O at a vacancy of Ni near Ni on Al's site in NiAl (Pm-3m) was studied in RPBE (remark: not checked against measurements), where its formation energy relative to that of off-center O on Al's site equals -1.19 eV.